{"compound": "hexagonal ruthenium", "space_group": "P6_3/mmc, hexagonal", "system": "randomly placed Re atoms on Ru sites, 6.2 per 100 lattice sites", "method": "PBEsol", "smallest nearest-neighbour separation between rhenium atoms [Å]": 2.64, "shortest Re–Ru distance [Å]": 2.61, "smallest nearest-neighbour separation between ruthenium atoms [Å]": 2.61}
{"compound": "Al", "space_group": "Fm-3m", "system": "randomly placed Re atoms on Al sites, 12.0 per 100 lattice sites", "method": "PBEsol", "smallest nearest-neighbour separation between rhenium atoms [Å]": 2.56, "shortest Re–Al distance [Å]": 2.56, "smallest nearest-neighbour separation between aluminum atoms [Å]": 2.54}